| crystal | symmetry | theory | slope of ln(magnetic moment) vs. ln(volume) | incompressibility K [GPa] |
|---|---|---|---|---|
| F12Hg3NaRb4 | Im-3m, no. 229 | r²SCAN | 0.26 | 47.5 |
| Cr4CuSe8Zn | F-43m, no. 216 | r²SCAN | 0.54 | 78.7 |
| CrMn | Pm-3m, no. 221 | r²SCAN | 0.93 | 83.1 |
| O16SrV4Y3 | P-4m2, no. 115 | r²SCAN | 0.40 | 119 |
| AlCoGa2 | Cmcm, no. 63 | r²SCAN | 2.58 | 114 |
| Ca2MnPd7P3 | I-4m2 | r²SCAN | 0.09 | 128 |
| Ti6InBi | Amm2 | r²SCAN | 2.71 | 99.0 |
| O6ReSr2Zn | I4/m, no. 87 | r²SCAN | 0.08 | 151 |
| In2RhY6 | P-62m, no. 189 | r²SCAN | -0.10 | 57.6 |
| CoGe2Lu2 | C2/m, no. 12 | r²SCAN | 25.2 | 102 |
| BFe2PSc | I4mm, no. 107 | r²SCAN | 1.19 | 156 |
| Cr23C6-type B6Co21Mo2 | - | r²SCAN | 1.54 | 252 |